DFT results

crystal  case  theory  remark  result
amorphous HfO2 with 6.7 OH per nm²  inhibitor layer of pivalic acid (bound by tBuCOOH + OH* → C5H9O2* + H2O), 1.19 nm² cell  rev-vdW-DF2//r2SCAN+rVV10  r2SCAN+rVV10 missed its lab check on layers' densities and losses; one patch of a glass that a learned potential made  reaction energy per newly adsorbed molecule as the surface density rises from 0 to 0.8 molecules/nm² -0.62 eV; reaction energy per newly adsorbed molecule as the surface density rises from 0.8 to 1.7 molecules/nm² -0.73 eV; reaction energy per newly adsorbed molecule as the surface density rises from 1.7 to 2.5 molecules/nm² -0.67 eV; reaction energy per newly adsorbed molecule as the surface density rises from 2.5 to 3.3 molecules/nm² -0.56 eV; reaction energy per newly adsorbed molecule as the surface density rises from 3.3 to 4.2 molecules/nm² 0.72 eV
TiN(111) terminated by a full O overlayer where the next N plane would sit, with one H per three O  inhibitor layer of bis(dimethylamino)dimethylsilane (bound by SiMe2(NMe2)2 + H* → SiC4H12N* + C2H7N), slab cell with a surface area of 1.62 nm²  rev-vdW-DF2//r2SCAN+rVV10  r2SCAN+rVV10 missed its lab check on layers' densities and losses; sensitive to the site; some protons have moved; this layer may not form  reaction energy per newly adsorbed molecule as the surface density rises from 0 to 0.6 molecules/nm² -1.75 eV; reaction energy per newly adsorbed molecule as the surface density rises from 0.6 to 1.2 molecules/nm² -1.02 eV; reaction energy per newly adsorbed molecule as the surface density rises from 1.2 to 1.8 molecules/nm² -0.65 eV; reaction energy per newly adsorbed molecule as the surface density rises from 1.8 to 2.5 molecules/nm² -0.35 eV
clean Cu(111)  ordered monolayer of the thiol C10H5F17S (R-SH → RS* + ½ H2, R = 1H,1H,2H,2H-perfluorodecyl)  BEEF-vdW on rev-vdW-DF2 geometries  not checked against measurements; without the metal adatoms that real thiolates bind; a small difference, which magnifies errors  energy change per molecule added on taking the packing density from 2.60 to 3.04 per nm² (negative if energy is released) -3.4 eV; energy change per molecule added on taking the packing density from 3.04 to 3.64 per nm² (negative if energy is released) -1.6 eV
bare W(110)  inhibitor layer of CF3COOH (bound by CF3COOH → C2OF3* + O* + ½ H2), 1.48 nm² cell  r2SCAN+rVV10  this method missed its lab check on layers' densities and losses; the first product reacted further  reaction energy per newly adsorbed molecule as the surface density rises from 0 to 0.7 molecules/nm² -4.53 eV; reaction energy per newly adsorbed molecule as the surface density rises from 0.7 to 1.3 molecules/nm² -4.63 eV; reaction energy per newly adsorbed molecule as the surface density rises from 1.3 to 2 molecules/nm² -4.42 eV; reaction energy per newly adsorbed molecule as the surface density rises from 2 to 2.7 molecules/nm² -3.74 eV; reaction energy per newly adsorbed molecule as the surface density rises from 2.7 to 3.4 molecules/nm² -3.62 eV; reaction energy per newly adsorbed molecule as the surface density rises from 3.4 to 4 molecules/nm² -2.35 eV
a-Al2O3 with a surface OH coverage of 7.2 per nm²  inhibitor layer of 1,2-ethanedithiol (bound by ethanedithiol + OH* → C2H5S2* + H2O), slab cell with a surface area of 1.11 nm²  HSE06-D3(BJ)//r2SCAN+rVV10  r2SCAN+rVV10 missed its lab check on layers' densities and losses; one patch of a glass that a learned potential made; the slab has a lower form  reaction energy per newly adsorbed molecule as the surface density rises from 0 to 0.9 molecules/nm² -0.39 eV; reaction energy per newly adsorbed molecule as the surface density rises from 0.9 to 1.8 molecules/nm² -0.60 eV
bare Mo(110)  inhibitor layer of trimethoxy(propyl)silane (bound by Si(nPr)(OMe)3 → SiC5H13O2* + CH2O* + ½ H2), 1.54 nm² cell  r2SCAN+rVV10  this method missed its lab check on layers' densities and losses; the first product reacted further  reaction energy per newly adsorbed molecule as the surface density rises from 0 to 0.7 molecules/nm² -2.90 eV; reaction energy per newly adsorbed molecule as the surface density rises from 0.7 to 1.3 molecules/nm² -2.62 eV; reaction energy per newly adsorbed molecule as the surface density rises from 1.3 to 2 molecules/nm² -1.43 eV
bare Ru(0001)  ordered monolayer of the thiol C11H22S (R-SH → RS* + ½ H2, R = undec-10-enyl)  r2SCAN+rVV10 on rev-vdW-DF2 geometries  not checked against measurements; a small difference, which magnifies errors  energy change per molecule added on taking the packing density from 3.97 to 4.54 per nm² (negative if energy is released) -3.1 eV; energy change per molecule added on taking the packing density from 4.54 to 5.29 per nm² (negative if energy is released) -2.4 eV
methylated amorphous SiO2 (a model of SiOCH), with 2.8 Si-CH3 and 1.4 OH per nm²  inhibitor layer of methoxytrimethylsilane (bound by SiMe3(OMe) + H* → SiC3H9* + CH4O), 1.45 nm² cell  HSE06-D3(BJ)//r2SCAN+rVV10  r2SCAN+rVV10 missed its lab check on layers' densities and losses; another form might fill its gaps; one patch of a glass that a learned potential made; the slab may have a lower form; this layer may not form  reaction energy per newly adsorbed molecule as the surface density rises from 0 to 0.7 molecules/nm² -0.59 eV; reaction energy per newly adsorbed molecule as the surface density rises from 0.7 to 1.4 molecules/nm² 0.71 eV